cubic NiGeS in P213, cubic; r2SCAN meta-GGA; density: 6.11 g/cm³; cohesive energy: 4.22 eV/atom